Simulation summary

A surface Hf atom (bonded to 4 F and O, and to 2 N of the adsorbate; 0.1 Å below the adsorbate-free surface's top heavy atom) beside intact adsorbed SiH(NMe2)3 on fluorinated monoclinic HfO2(-111), with 18.3 F per nm² (coverage 0.76 per nm²) was studied in PBEsol ΔSCF on r²SCAN+rVV10 geometries (remark: its lab check passed, but had no case like this; the surface is metastable, as it has a lower form; a bond of the surface opens; less sure for a transition metal in a compound), where its ΔBE(Hf 4f7/2) vs. the substrate peak equals 1.05 eV.